Formula	Symmetry	Method	Remark	Result
ZnCN2	R-3m	r²SCAN	doubtful	directional harmonic mean hole mass ⟨1/m_h*⟩⁻¹ 0.868 m₀
Sr2MgS3	P-3m1	PBEsol	-	directional harmonic mean hole mass ⟨1/m_h*⟩⁻¹ 0.488 m₀; Voigt–Reuss–Hill shear modulus 33.60 GPa; E_VRH 84.83 GPa; elastic tensor component C11 97.15 GPa; elastic tensor component C12 40.09 GPa